compound & space group & case & functional & result \\
\hline
CdZnTe2 & Pmm2, no. 25 & +2% biaxial strain in the (001) plane, other dimensions held & LDA & ΔE vs. the undeformed cell 7.621 meV/atom; direction-averaged in-plane stress σip (positive for tension) 1.939 GPa \\
Mg3HgSe4 & P-43m, no. 215 & +1.6% biaxial strain in the (111) plane & r2SCAN & ΔE vs. the undeformed cell 3.719 meV/atom; direction-averaged in-plane stress σip (positive for tension) 1.384 GPa \\
NiAs-type BaO & P63/mmc & -3% biaxial strain in the (11-20) plane, other dimensions held & PBEsol & ΔE vs. the undeformed cell 21.50 meV/atom; direction-averaged in-plane stress σip (positive for tension) -6.135 GPa \\
Cd3Zn2Se2Te3 & R3m, no. 160 & +1.5% biaxial strain in the (0001) plane, other dimensions held & PBEsol & ΔE vs. the undeformed cell 4.427 meV/atom; direction-averaged in-plane stress σip (positive for tension) 1.570 GPa \\
Ba4SeTe3 & Pmmm, no. 47 & -0.8% biaxial strain in the (001) plane & PBEsol & ΔE vs. the undeformed cell 1.026 meV/atom; direction-averaged in-plane stress σip (positive for tension) -0.518 GPa \\
Mg2Pb3 & R-3m, no. 166 & +3.6% shear strain between [0001] and [11-20] & PET-OMAD-S (machine-learned potential) & ΔE vs. the undeformed cell 0.133 meV/atom; shearing stress -0.001 GPa \\
Sc2SbAsO6 & R3m & +0.8% biaxial strain in the (10-10) plane & r2SCAN-L & ΔE vs. the undeformed cell 0.669 meV/atom; direction-averaged in-plane stress σip (positive for tension) 1.053 GPa \\
In2Bi2Se5 & P-3m1, no. 164 & -4.5% biaxial strain in the (0001) plane, other dimensions held & rVV10 & ΔE vs. the undeformed cell 43.31 meV/atom; direction-averaged in-plane stress σip (positive for tension) -5.945 GPa \\
SrAl2S4 (strontium thioaluminate) & I422, no. 97 & -0.8% biaxial strain in the (110) plane & r2SCAN & ΔE vs. the undeformed cell 0.960 meV/atom; direction-averaged in-plane stress σip (positive for tension) -0.826 GPa \\
Cs3AgTe & P63/m, no. 176 & -1.5% uniaxial strain along [0001], other dimensions held & PBEsol & ΔE vs. the undeformed cell 1.097 meV/atom; uniaxial stress (+ tensile, − compressive) -0.488 GPa \\
GaTaO4 & Cmmm & +1% uniaxial strain along [100] & PET-MAD-S 1.6 (machine-learned potential) & ΔE vs. the undeformed cell 1.785 meV/atom; uniaxial stress (+ tensile, − compressive) 5.240 GPa \\
Sb2O3 (antimony(III) oxide) & P21/c, no. 14 & -2.4% biaxial strain in the (010) plane & rVV10 & ΔE vs. the undeformed cell 6.414 meV/atom; direction-averaged in-plane stress σip (positive for tension) -2.533 GPa \\
Sn2PbGeSe2Te2 & Pm & +0.8% biaxial strain in the (001) plane & r2SCAN+rVV10 & ΔE vs. the undeformed cell 0.869 meV/atom; direction-averaged in-plane stress σip (positive for tension) 0.582 GPa \\
In2Ga6Se7S & P3m1, no. 156 & -0.5% biaxial strain in the (0001) plane & PET-MAD-S 1.6+D3(BJ) (machine-learned potential) & ΔE vs. the undeformed cell 0.447 meV/atom; direction-averaged in-plane stress σip (positive for tension) -0.553 GPa \\
SnSi3Ge6 & Cm & +2.25% shear strain between [010] and [100] & SevenNet-0 (machine-learned potential) & ΔE vs. the undeformed cell 0.735 meV/atom; shearing stress 0.442 GPa \\
diamond (carbon) & - & +2.4% uniaxial strain along [111] & PET-OMat-S (machine-learned potential) & ΔE vs. the undeformed cell 11.04 meV/atom; uniaxial stress (+ tensile, − compressive) 25.40 GPa \\